Calculated properties

| Crystal | Space group | Case | Functional | Remark | Conduction-band effective mass [m_e] |
|---|---|---|---|---|---|
| Cs₂Pb₂IBr₅ | Cm | - | rSCAN | - | 0.63 |
| calcium orthovanadate (Ca₃V₂O₈) | R3̄m | - | DFT-r2SCAN | - | 2.25 |
| half-Heusler ZrNiGe | F4̄3m | - | DFT-HSE06 | - | 0.50 |
| MgZrNi₂Bi₂ | I4̄2d | - | DFT-r2SCAN | doubtful: the gap is so narrow that the bands may be inverted | 0.48 |
| Ca₂GeP₂ | Cmc2₁ | - | DFT-HSE06 | - | 0.30 |
| Y2CI2 | R-3m | - | HSE06+D3 | - | 0.49 |
| Zr₂NbVO₈F₂ | Cm | - | LDA+U | - | 1.72 |
| VTe₂H | R3m | isolated sheet, 1-layer | TASK | - | 0.57 |
| Rb₂GeBr₂I₂ | I4/mmm | - | DFT-r2SCAN | - | 0.19 |
| Ca₂HFBrCl | I2₁2₁2₁ | - | optB88-vdW | - | 0.66 |
| Sr2TeBr2 | R-3m | - | optB88-vdW | - | 0.59 |
| Sn₃GeS₄Se₄ | Pm | - | optB88-vdW | doubtful | 0.42 |